First-principles data

We ran EAM (force field) on PbCo$_7$ (space group I4/mmm) and found that its G$_{VRH}$ is 36.96 GPa, its Hill-averaged Young's modulus is 102.5 GPa, its elastic modulus C$_{11}$ is 198.5 GPa, its elastic modulus C$_{12}$ is 115.9 GPa, its elastic modulus C$_{13}$ is 140.5 GPa and its elastic modulus C$_{33}$ is 162.1 GPa.
We ran PET-OMat-S (machine-learned potential) on Rh4NiCu (space group P3m1) and found that its G$_{VRH}$ is 85.37 GPa, its Hill-averaged Young's modulus is 225.5 GPa, its elastic modulus C$_{11}$ is 356.2 GPa, its elastic modulus C$_{12}$ is 147.3 GPa, its elastic modulus C$_{13}$ is 135.0 GPa and its elastic modulus C$_{33}$ is 339.1 GPa.
When Cr$_2$V$_5$Zr (space group I4/mmm) is calculated with GGA-PBEsol (remark: doubtful), the G$_{VRH}$ is 18.68 GPa and the ν$_H$ is 0.451.
When HgCdMgS$_3$ (space group C222$_1$) is calculated with SG4, the G$_{VRH}$ is 16.23 GPa, the Hill-averaged Young's modulus is 44.60 GPa, the ν$_H$ is 0.374, the speed of sound (longitudinal, polycrystalline) is 4.030 km/s and the speed of sound (shear waves, polycrystal) is 1.808 km/s.
When Sn$_2$ScLiO$_6$ (space group R3) is calculated with SevenNet-0+D3(BJ) (machine-learned potential), the G$_{VRH}$ is 65.39 GPa, the Hill-averaged Young's modulus is 168.9 GPa, the elastic modulus C$_{11}$ is 231.0 GPa, the elastic modulus C$_{12}$ is 102.9 GPa, the elastic modulus C$_{13}$ is 89.98 GPa and the elastic modulus C$_{33}$ is 194.6 GPa.
When PdCo$_2$Nb$_3$Si$_3$ (space group P3m1) is calculated with SevenNet-l3i5 (machine-learned potential), the G$_{VRH}$ is 32.86 GPa, the Hill-averaged Young's modulus is 92.08 GPa, the elastic modulus C$_{11}$ is 191.5 GPa, the elastic modulus C$_{12}$ is 140.3 GPa, the elastic modulus C$_{13}$ is 137.1 GPa and the elastic modulus C$_{33}$ is 186.3 GPa.
When Al$_5$AgTi$_4$ (space group P4/mmm) is calculated with EAM (force field), the G$_{VRH}$ is 22.31 GPa, the Hill-averaged Young's modulus is 60.68 GPa, the elastic modulus C$_{11}$ is 135.9 GPa, the elastic modulus C$_{12}$ is 45.59 GPa, the elastic modulus C$_{13}$ is 58.64 GPa and the elastic modulus C$_{33}$ is 75.03 GPa.
We ran SevenNet-0+D3(BJ) (machine-learned potential) on CdGeCl6 (space group R-3) and found that its G$_{VRH}$ is 15.38 GPa, its Hill-averaged Young's modulus is 39.48 GPa, its elastic modulus C$_{11}$ is 46.43 GPa, its elastic modulus C$_{12}$ is 17.70 GPa, its elastic modulus C$_{13}$ is 21.22 GPa and its elastic modulus C$_{33}$ is 65.30 GPa.
When Pt$_2$Rh$_3$ (space group R-3m) is calculated with SevenNet-l3i5 (machine-learned potential), the G$_{VRH}$ is 65.57 GPa, the Hill-averaged Young's modulus is 180.7 GPa, the elastic modulus C$_{11}$ is 368.2 GPa, the elastic modulus C$_{12}$ is 208.2 GPa, the elastic modulus C$_{13}$ is 176.5 GPa and the elastic modulus C$_{33}$ is 358.7 GPa.
When Gd$_3$ZnO (space group R-3m) is calculated with SevenNet-0 (machine-learned potential), the G$_{VRH}$ is 37.34 GPa, the Hill-averaged Young's modulus is 98.33 GPa, the highest Γ-point phonon frequency of the simulation cell is 340.3 cm⁻¹, the ν$_H$ is 0.317, the speed of sound (longitudinal, polycrystalline) is 4.074 km/s and the speed of sound (shear waves, polycrystal) is 2.109 km/s.
We ran SevenNet-l3i5 (machine-learned potential) on Ca2Ti2O5 (space group P4/mmm) and found that its G$_{VRH}$ is 61.90 GPa, its Hill-averaged Young's modulus is 160.1 GPa, its elastic modulus C$_{11}$ is 289.6 GPa, its elastic modulus C$_{12}$ is 162.7 GPa, its elastic modulus C$_{13}$ is 53.87 GPa and its elastic modulus C$_{33}$ is 153.5 GPa.
When Cu3Au-type Ir$_3$Zr (at 2 GPa) is calculated with PET-OMAD-S (machine-learned potential), the G$_{VRH}$ is 154.1 GPa, the Hill-averaged Young's modulus is 389.1 GPa, the elastic modulus C$_{11}$ is 417.3 GPa, the elastic modulus C$_{12}$ is 200.9 GPa, the elastic modulus C$_{44}$ is 195.3 GPa and the ν$_H$ is 0.263.
When Al$_2$B$_2$N$_3$As (space group R3m) is calculated with PET-OMAD-S (machine-learned potential), the G$_{VRH}$ is 44.74 GPa, the Hill-averaged Young's modulus is 124.3 GPa, the elastic modulus C$_{11}$ is 226.7 GPa, the elastic modulus C$_{12}$ is 214.9 GPa, the elastic modulus C$_{13}$ is 83.67 GPa and the elastic modulus C$_{33}$ is 490.3 GPa.
We ran GGA-PBEsol on Ba2AsBr (space group R-3m) and found that its G$_{VRH}$ is 15.80 GPa, its Hill-averaged Young's modulus is 39.92 GPa, its elastic modulus C$_{11}$ is 53.81 GPa, its elastic modulus C$_{12}$ is 17.36 GPa and its elastic modulus C$_{13}$ is 19.54 GPa.
We ran PET-OMAD-S (machine-learned potential) on NbTaC$_2$ (space group Cm) and found that its G$_{VRH}$ is 147.5 GPa, its Hill-averaged Young's modulus is 378.5 GPa, its ν$_H$ is 0.283, its speed of sound (longitudinal, polycrystalline) is 6.584 km/s, its speed of sound (shear waves, polycrystal) is 3.620 km/s and its elastic Debye temperature θ$_D$ is 540.4 K.
When Mg2ZnBN3 (space group P63/mmc) is calculated with PET-OMat-S (machine-learned potential), the G$_{VRH}$ is 42.24 GPa, the Hill-averaged Young's modulus is 112.2 GPa, the elastic modulus C$_{11}$ is 178.0 GPa, the elastic modulus C$_{12}$ is 88.70 GPa, the elastic modulus C$_{13}$ is 52.31 GPa and the elastic modulus C$_{33}$ is 241.5 GPa.